First-principles data

formula & case & functional & remark & reaction threshold energy from thermochemistry at 0 K [eV] \\
\hline
gas-phase dissociative ionization e⁻ + TaCl4(NHMe) → TaCl3(NHMe)⁺ + Cl + 2 e⁻ & - & B2GP-PLYP-D3(BJ)//ωB97X-D3(BJ) & not checked against measurements & 10.37 \\
dissociative electron attachment to gas-phase AuCl$_{2}$ yielding AuCl⁻ + Cl & - & PBE0-D3(BJ)//ωB97X-D3(BJ) & not checked against measurements & 0.54 \\
the gas-phase dissociative ionization e⁻ + CrO2H(OiPr) → Cr(O)H(OiPr) + O⁺ + 2 e⁻ & - & ωB97M-V//ωB97X-D3(BJ) & not checked against measurements; the double hybrid and the other functionals disagree & 18.09 \\
dissociative electron attachment to gas-phase SnH$_{3}$(CF$_{3}$) yielding SnH$_{2}$(CF$_{3}$)⁻ + H & - & r2SCAN-D4//ωB97X-D3(BJ) & not checked against measurements & 0.55 \\
the gas-phase dissociative electron attachment e⁻ + MoO2HCl → Mo(O)HCl + O⁻ & - & CCSD(T)//ωB97X-D3(BJ) & not checked against measurements; some of this molecule's thresholds have a large triples correction & 5.01 \\
dissociative electron capture by SiH$_{3}$(OAc) in the gas phase giving SiH$_{3}$ + OAc⁻ & - & ωB97M-V//ωB97X-D3(BJ) & not checked against measurements & 1.72 \\
F-atom loss on electron ionization of gaseous SiF$_{2}$(NH$_{3}$) (products: SiF(NH$_{3}$)⁺ + F + 2 e⁻) & - & r2SCAN-D4//ωB97X-D3(BJ) & not checked against measurements & 12.49 \\
gas-phase ion-pair formation e⁻ + Te(SiMe3) → Te⁻ + SiMe3⁺ + e⁻ & - & PBE0-D3(BJ)//ωB97X-D3(BJ) & not checked against measurements & 7.25 \\
gas-phase DEA reaction CF$_{3}$CHF + e⁻ → CF$_{3}$CF + H⁻ & parent molecule: 1,2,2,2-tetrafluoroethyl radical & ωB97M-V//ωB97X-D3(BJ) & not checked against measurements & 3.29 \\
e + SiI → Si+ + I- + e (ion-pair production, gas phase) & - & B2GP-PLYP-D3(BJ)//ωB97X-D3(BJ) & not checked against measurements & 8.11 \\
gas-phase dissociative ionization e⁻ + Ti(CF3)(OMe)3 → Ti(CF3)(OMe)2 + OCH3⁺ (rearranged) + 2 e⁻ & - & B2GP-PLYP-D3(BJ)//ωB97X-D3(BJ) & not checked against measurements & 11.49 \\
gas-phase dissociative electron attachment e⁻ + SnH2(NMe3) → SnH(NMe3)⁻ (as loosely held pieces) + H & - & CCSD(T)//ωB97X-D3(BJ) & not checked against measurements & 2.34 \\
Cl-atom loss on electron ionization of gaseous GeCl$_{3}$(NH$_{2}$) (products: GeCl$_{2}$(NH$_{2}$)⁺ + Cl + 2 e⁻) & - & ωB97M-V//ωB97X-D3(BJ) & not checked against measurements & 11.52 \\
reaction CH$_{2}$FCF$_{3}$(g) + e⁻ → CF$_{3}$CHF⁺(g) + H⁻(g) + e⁻ & parent molecule: 1,1,1,2-tetrafluoroethane & ωB97M-V//ωB97X-D3(BJ) & not checked against measurements & 13.08 \\
gas-phase dissociative ionization e⁻ + MoCl4(OiPr) → MoCl3(OiPr) + Cl⁺ + 2 e⁻ & - & ωB97M-V//ωB97X-D3(BJ) & not checked against measurements & 15.27 \\
Br-atom loss on electron ionization of gaseous InBr$_{3}$ (products: InBr$_{2}$⁺ + Br + 2 e⁻) & - & ωB97M-V//ωB97X-D3(BJ) & not checked against measurements & 10.90 \\
GeCl$_{3}$⁺ + NCO + 2e⁻ channel in electron ionization of gas-phase GeCl$_{3}$(NCO) & - & r2SCAN-D4//ωB97X-D3(BJ) & not checked against measurements & 12.28 \\
gas-phase DEA reaction CuClBr + e⁻ → CuBr + Cl⁻ & - & CCSD(T)//ωB97X-D3(BJ) & not checked against measurements & -1.06 \\
the gas-phase dissociative electron attachment e⁻ + V(O)H2 → V(O)H + H⁻ & - & r2SCAN-D4//ωB97X-D3(BJ) & not checked against measurements & 1.90 \\
gas-phase ion-pair formation e⁻ + ZrF(NMe2) → ZrF⁺ + NMe2⁻ + e⁻ & - & B2GP-PLYP-D3(BJ)//ωB97X-D3(BJ) & not checked against measurements; a ground state's spin is unsure & 10.15 \\
gas-phase dissociative ionization e⁻ + NiCl2(NHMe2) → NiCl(NHMe2) + Cl⁺ + 2 e⁻ & - & B2GP-PLYP-D3(BJ)//ωB97X-D3(BJ) & not checked against measurements & 15.78 \\
gas-phase dissociative ionization e⁻ + SiMeF → SiMe⁺ + F + 2 e⁻ & - & CCSD(T)//ωB97X-D3(BJ) & not checked against measurements & 13.33 \\
the gas-phase dissociative electron attachment e⁻ + AlCpCl2 → AlCpCl + Cl⁻ & - & ωB97M-V//ωB97X-D3(BJ) & not checked against measurements & 1.33 \\
the gas-phase dissociative ionization e⁻ + CaI2 → CaI⁺ + I + 2 e⁻ & - & B2GP-PLYP-D3(BJ)//ωB97X-D3(BJ) & not checked against measurements & 9.58 \\